Calculated properties

Crystal	Symmetry	System	Functional	Result
Ge4 S5 Sn1	R3m, #160	-	PET-OMat-S (machine-learned potential)	ΔH_f -0.26 eV/atom
Nb2 S1 Se3	P3m1, #156	-	PBE+rVV10L	density of states N(E) averaged over approximately E_F ± 0.2 eV 0.913 states/eV per atom
NbW₅ intermetallic	Cmmm, #65	at 6 GPa	GGA-PBEsol	density of states N(E) averaged over approximately E_F ± 0.2 eV 0.413 states/eV per atom
V2HfTa2C5	Immm	-0.8% biaxial strain in the (010) plane	GGA-PBEsol	strain-induced change in total energy 3.656 meV atom⁻¹; mean in-plane stress σ_∥ (positive = tensile) -6.462 GPa